Calculated properties

[PBEsol] zinc-blende gallium monophosphide in F-43m, cubic, (001) plane strained biaxially by -2.25%, remaining dimensions unchanged: harmonic average of the effective mass of holes over crystal directions = 0.220 mₑ, E(ε) − E(0) = 13.68 meV/atom, mean in-plane stress σ∥ (positive = tensile) = -4.880 GPa; vs observed: unstrained GaP (F-43m): hole mass = 0.5 m_e (298 K)
[WC] rock-salt magnesium monoxide: harmonic average of the effective mass of holes over crystal directions = 0.848 mₑ